When a vacancy of N at the 180° domain wall on (10-10) in wurtzite AlN (the zigzag inversion boundary IDB*, charge +3, one defect per 185 Å² of wall, wall moving held flat) is calculated with HSE06 on r2SCAN+rVV10 geometries (remark: not checked against measurements; the path didn't fully converge; uncorrected for its images' field, which can attract the wall), the Ea for the wall step through the defect, easier direction is 4.143 eV, the migration barrier for the domain-wall step through the defect, harder direction is 5.173 eV, the overall migration barrier of the domain wall past the defect in the easier direction is 6.458 eV and the highest overall energy barrier for domain-wall motion past the defect in the harder direction is 6.463 eV. We ran r2SCAN ΔSCF on r2SCAN+rVV10 geometries on a C atom (in C2H3O2; bonded to 2 O and C, and to La of the surface) of reacted acetic acid (split into C2H3O2 (on La) and H (on O)) on clean h-La2O3(0001) surface (coverage 0.83 per nm²) (remark: not checked against measurements; other products may be lower) and found that its C 1s BE shift due to initial-state effects (ref. C bound to 2 O and C in AcOH vapour) is -0.17 eV. We ran rev-vdW-DF2 on scission of SiHCl3* into SiHCl2* and Cl* on the (011) face of PtSi terminated by Si (axes b < a < c) (remark: not checked against measurements) and found that its energy change of the surface reaction, each species adsorbed on its own is -1.38 eV. We ran PBEsol ΔSCF on r2SCAN+rVV10 geometries on an F atom (bonded to Si of the surface) of reacted HF (split into F (on Si) and H (on N)) on bare β-Si3N4(10-10) (coverage 0.76 per nm²) (remark: not checked against measurements; other products may be lower) and found that its F 1s XPS chemical shift referenced to the F atom bonded to H in the free HF molecule is -2.21 eV. When the gas-phase reaction MoO(NH2)4 → MoO(NH2)3 + NH2 is calculated with ωB97M(2)//PBE0-D3(BJ) (remark: not checked against measurements), the bond-breaking enthalpy at 298 K is 223.9 kJ/mol. We ran DD-PBE0 on HSE06 geometries on interstitial N in α-Al2O3 in R-3c (charge +2, spin 1/2, about C1 symmetry, nucleus: Al with 6 O at 1.81 to 2.03 Å, 2.55 Å from the atom with the most spin) (remark: a lower, rearranged state exists) and found that its ²⁷Al nuclear quadrupole coupling constant (NQCC) is 4.10 MHz and its spin-up minus spin-down electron count in the atom's Voronoi cell is 0.006 electrons. We ran one-shot HSE06 on r2SCAN+rVV10 orbitals and geometries on an unsupported 4-cation-layer ZrO2 (100) slab cleaved from the cubic Fm-3m phase (bare) (remark: not checked against measurements; the film left that phase as it relaxed, and what it became depends on the search; the k-mesh can miss a band edge) and found that its ionization energy averaged over both surfaces is 8.39 eV, its electron affinity E_vac − EC (avg. of both sides) is 3.22 eV and its computed electronic band gap (counting any surface states) is 5.17 eV. When Y_Hf–V_O pair at the 180° (100) DW in polar o-phase Hf0.5Zr0.5O2 (Pca2_1) (with the tetragonal pattern kept and the polar layers in register, cations ordered in planes that alternate along c, charge +1, defect at (0, 0, 0) and (0.25, -0.25, 0.25) of the non-polar parent's cell, 3-fold O site, one defect per 51 Å² of wall, wall moving with oxygen staying in its cation tetrahedron) is calculated with PBEsol on r2SCAN+rVV10 geometries (remark: not checked against measurements; the defect changes its form as the wall passes; a layer can be half reversed, so the wall's places are only nominal; the wall slides freely from some places; the fixed cell favours places midway through a step; depends on the cell's width; uncorrected for its images' field, which can attract the wall), the overall migration barrier of the domain wall past the defect in the easier direction is 0.838 eV and the highest overall energy barrier for domain-wall motion past the defect in the harder direction is 0.969 eV. We ran r²SCAN on an In atom (bonded to 5 O; 2.71 Å from the defect) at interstitial H (charge -1; as a hydroxyl; nearest metals Zn at 2.4 Å, Zn at 2.5 Å, In at 2.7 Å, In at 2.7 Å and In at 3.5 Å) in amorphous In-Zn oxide (In:Zn = 5:1) (remark: not checked against measurements; a learned potential made the glass; it may ionize in a larger cell; metals trap two of the electrons, and in HSE06 such forms are almost never as stable as charge +1; includes a lasting rearrangement of the glass; without the cell's charged background, about 0.2 eV higher per unit of positive charge; with the core hole its sign may differ) and found that its initial-state In 1s core-level binding energy shift relative to the In average in the defect-free film is 0.33 eV and its defect-induced initial-state shift in the In 1s binding energy of the same atom is -0.04 eV. When the reaction O-H* + MoOCl4 → O-MoOCl3* + HCl at a full inhibitor layer of (dimethylamino)trimethylsilane (bound by SiMe3(NMe2) + H* → SiC3H9* + C2H7N; 2.8 per nm²), less one molecule per cell, on a-SiO2 with an OH site density of 4.1 sites/nm² (1.45 nm² cell, gas at 10 Pa) is calculated with transition-state theory on HSE06-D3(BJ)//r2SCAN+rVV10 (remark: not checked against measurements; one patch of a glass that a learned potential made; the slab has a lower form; with estimated vibrations), the Arrhenius activation energy at 400 °C, relative to the adsorbed state is 0.92 eV, the log10 of the forward rate constant from the adsorbed state (s⁻¹) at 400 °C is 5.5, the decadic logarithm of the reverse reaction rate constant, k in s⁻¹, at 400 °C is 9.0 and the log10 of the reaction probability per impingement at T = 400 °C is -6.5. When the adsorbed product of the step O-H* + MoO2Cl2 → O-MoO2Cl* + HCl on InGaZnO4 (amorphous, 6.9 surface OH per nm²) (coverage 0.86 per nm²) is calculated with r2SCAN on r2SCAN+rVV10 geometries (remark: one small patch, and a learned potential made the glass; the surface is metastable, as it has a lower form; the product may have lower forms), the adsorption-induced vacuum level shift ΔE_vac (relative to the surface without adsorbate) is 0.09 eV. We ran r2SCAN on r2SCAN+rVV10 geometries on the reaction Si-N + HF → Si-F + H-N of one molecule with one Si-N bond in amorphous SiCN:H dielectric whose H atomic fraction is 21% (represented by Si46N32C26H28) (at one 1.77 Å bond picked for a low transition state, with the attacked Si bonded to 1 H and 3 N, and the leaving N to 3 Si at angles of 113° and 116° to the bond) (remark: not checked against measurements; the glass is a bond-switching model; this glass's gap and easiest reactions may be those of defects) and found that its initial-state energy (molecule next to the bond) referenced to the free gas and the bare glass is -0.36 eV.